Computed values

crystal	symmetry	system	method	remark	Seebeck coefficient at 900 K and a carrier concentration of 1e+18 cm⁻³ [uV/K]	Seebeck coefficient at 900 K and a carrier concentration of 1e+19 cm⁻³ [uV/K]	Seebeck coefficient at 900 K and a carrier concentration of 1e+20 cm⁻³ [uV/K]	Seebeck coefficient at 900 K and a carrier concentration of 1e+21 cm⁻³ [uV/K]
Ca(PF$_6$)F	P-1	positive charge carriers (holes)	r²SCAN + SOC	The holes are so heavy that they may hop rather than move in bands, which the calculation assumes	888	689	491	291